At the rev-vdW-DF2 level, the band of the Si-H stretch of SiH3 bonded to Si (2 modes per cell) at the reacting site after the step Si2H6(g) → Si2H5* + H* (at two bonded surface atoms (bare Ge and bare Ge)) on otherwise hydrogen-terminated Si(110) surface (simulation cell of 1.3 nm²) (remark: the product may have lower forms) shows an average interatomic distance in the bonds that stretch of 1.497 Å. At the rev-vdW-DF2 level, the band of the antisymmetric C-H stretch of CH3 bonded to N (the highest in wavenumber of 3 such; one mode per cell) at the reacting site after the step O-H* + Mo(NtBu)2(NMe2)2 → O-Mo(NtBu)2(NMe2)* + HNMe2 on alpha-cristobalite SiO2 (101) surface carrying 4.9 × 10¹⁴ single silanols/cm² (simulation cell of 1.6 nm²) (remark: the product may have lower forms) shows an average interatomic distance in the bonds that stretch of 1.098 Å.